[PBEsol on r²SCAN geometries] molybdenum mononitride [Pnma, orthorhombic], vacancy-mediated migration of Re, on Mo's site, paired with a vacancy of Mo, axes b < c < a (remark: not checked against measurements; the perfect host can distort, which makes this less sure): solute–vacancy binding enthalpy at 0 K (positive when the pair is bound) = 0.28 eV
[optB86b-vdW on r²SCAN geometries] titanium disilicide [Cmcm, orthorhombic], vacancy-mediated migration of Hf, on Ti's site, paired with a vacancy of Ti, axes a < c < b (remark: not checked against measurements): solute–vacancy binding enthalpy at 0 K (positive when the pair is bound) = 0.05 eV
[optB86b-vdW on r²SCAN geometries] Mo3Al [Pm-3n, cubic], vacancy-mediated migration of Sc, on Mo's site, paired with a vacancy of Mo (remark: not checked against measurements): solute–vacancy binding enthalpy at 0 K (positive when the pair is bound) = 0.70 eV
[PBEsol on r²SCAN geometries] RhAl [Pm-3m], Mg migration by the vacancy mechanism, on Rh's site, paired with a vacancy of Rh (remark: not checked against measurements): solute–vacancy binding enthalpy at 0 K (positive when the pair is bound) = 0.20 eV